amorphous TiO2 with 4.1 OH per nm², reaction O-H* + Ti(NMe2)4 → O-Ti(NMe2)3* + HNMe2 (Ti(NMe2)4 = tetrakis(dimethylamido)titanium) at a full inhibitor layer of acetic acid (bound by AcOH + OH* → C2H3O2* + H2O; 4.1 per nm²), less one molecule per cell,, 1.46 nm² cell, gas at 10 Pa / transition-state theory on r2SCAN+rVV10 (remark: not checked against measurements; from a constrained structure, not a true saddle; one patch of a glass that a learned potential made; with estimated vibrations) / log10 of the net rate per site in s⁻¹, ignoring competing reactions (150 °C): 0.1 / log10 of the net rate per site in s⁻¹, ignoring competing reactions (250 °C): -1.3 / log10 of the net rate per site in s⁻¹, ignoring competing reactions (350 °C): -2.3